Calculated properties

1. Ag₂Cu₇Sn₂Sb (P3m1, trigonal): GGA-PBE mean atomic volume 15.9 Å3/atom